{"formula": "HfZrMoGe2", "sg": "Cmmm", "xc": "DFT-PBEsol", "atomic volume [Å³ per atom]": 17}
{"formula": "CuNa5O2Te", "sg": "P4/mmm, no. 123", "case": "point defect I_Te, substitution level 1/4", "xc": "r²SCAN+D3(BJ)", "substitution energy E_sub [eV]": 0.4}
{"formula": "Pt2Hf2Sc", "sg": "P4/mbm, no. 127", "xc": "DFT-r2SCAN", "N(E) within ~0.4 eV of E_F [states/eV per atom]": 0.864}
{"formula": "Ni4RhPd3As2P2", "sg": "I4mm, no. 107", "xc": "DFT-r2SCAN", "formation energy [eV per atom]": -0.4}
{"formula": "Sn2NiY6", "sg": "P-62m, no. 189", "case": "neutral point defect Ni_Sn, 27-atom host supercell", "xc": "GAM", "N(E) within ~0.4 eV of E_F [states/eV per atom]": 1.271, "highest spin magnetic moment among all atomic sites [μ_B]": 0.000}
{"formula": "Ta2CN", "sg": "Cmc2_1, no. 36", "case": "(110) surface, slab thickness = 12.4 Å", "xc": "mBEEF", "N(E) within ~0.2 eV of E_F [states/eV per atom]": 0.432}
{"formula": "cubic perovskite TaKO3", "case": "neutral point defect H_i, 40-atom host supercell", "xc": "DFT-PBEsol", "largest displacement magnitude among host-lattice atoms [Å]": 0.152}
{"formula": "CdHg2S3", "sg": "I-4m2", "xc": "MS-B86bl", "calculated maximum gap around the Fermi energy [eV]": 0.226, "calculated gap between the highest occupied and lowest unoccupied levels [eV]": 0.226}
{"formula": "Y2SiSe", "sg": "R-3m, no. 166", "case": "(11-20) surface, slab thickness = 10.1 Å", "xc": "DFT-HSE06", "remark": "doubtful: it includes the strain energy of another functional's geometry", "E_surf [J/m2]": 1.4}
{"formula": "Pb2CdSeTe2", "sg": "P3m1", "case": "neutral Cd-on-Te antisite (next to 6 Pb), 24-atom cell, from the pure elements", "xc": "DFT-PBEsol", "formation energy E_f [eV]": 2.0}
{"formula": "CsNa5Bi2", "sg": "P3m1", "case": "(11-20) surface, 8.2 Å film", "xc": "DFT-r2SCAN", "valence band maximum below the vacuum level [eV]": 2.9}
{"formula": "Sc4CS3", "sg": "Cmmm, no. 65", "xc": "HISS", "calculated bandgap energy [eV]": 0.0}
{"formula": "Li4SrBi2", "sg": "R-3m", "case": "(10-10) surface, 6.9 Å film", "xc": "DFT-HSE06", "calculated bandgap energy [eV]": 0.0}
{"formula": "ScLa3O6", "sg": "Amm2, no. 38", "case": "point defect Cl_O (next to 2 Sc), substitution level 1/18", "xc": "vdW-DF-cx", "total magnetic moment per cell [μ_B]": 1, "highest spin magnetic moment among all atomic sites [μ_B]": 0.256}
{"formula": "Ni2Pt6Nb", "sg": "C2/m, no. 12", "xc": "DFT-HSE06", "calculated bandgap energy [eV]": 0.0}
{"formula": "V3S4", "sg": "P6_3/m, no. 176", "case": "point defect O_S (6-fold site), substitution level 1/16", "xc": "DFT-r2SCAN", "N(E) within ~0.4 eV of E_F [states/eV per atom]": 0.544}
{"formula": "Pb2SeTe", "sg": "I41/amd", "case": "(100) surface, 6.3 Å film", "xc": "DFT-HSE06", "EA [eV]": 3.1}
{"formula": "Al2Pd", "sg": "Fm-3m, no. 225", "case": "point defect Pt_Al, substitution level 1/32", "xc": "HSE12s", "remark": "doubtful", "N(E) within ~0.4 eV of E_F [states/eV per atom]": 0.312}
{"formula": "YLaS2", "sg": "R-3m, no. 166", "case": "(11-20) surface, slab thickness = 5.9 Å", "xc": "BLYP", "remark": "doubtful: it includes the strain energy of another functional's geometry", "E_surf [J/m2]": 0.8}
{"formula": "Ga6IrRuBa2", "sg": "Fm-3m, no. 225", "case": "point defect Pd_Ru, substitution level 1/4", "xc": "DFT-r2SCAN", "lattice parameter a [Å]": 9.655, "average distance from the impurity site to the 6 nearest atoms [Å]": 2.503, "relative variation of the volume per atom [%]": -0.800}
{"formula": "SnPb4S5", "sg": "C2/m, no. 12", "case": "(010) surface, slab thickness = 8.3 Å", "xc": "DFT-r2SCAN", "E_surf [J/m2]": 0.2}
{"formula": "Ba3AsPS8", "sg": "P3m1, no. 156", "xc": "PET-OMAD-S (machine-learned potential)", "highest Gamma-point phonon wavenumber of the calculated cell [cm-1]": 578.8}
{"formula": "BiPbSbO6", "sg": "P312, no. 149", "xc": "DFT-PBEsol", "polycrystalline longitudinal elastic wave velocity v_l [km s⁻¹]": 4.363, "aggregate shear-wave velocity V_S [km s⁻¹]": 2.276, "Debye temperature derived from elastic moduli [K]": 305.2}
{"formula": "Sn3Ge2SiN8", "sg": "Cm", "case": "neutral N vacancy (site 6 of 6), 28-atom cell, from the pure elements", "xc": "DFT (LDA)", "remark": "doubtful: it includes the strain energy of another functional's geometry", "formation energy E_f [eV]": 1.9}